Computed values

CdHfO3 (No. 8); PBEsol; mean distance from Hf to its 6 nearest neighbours: 2.113 Å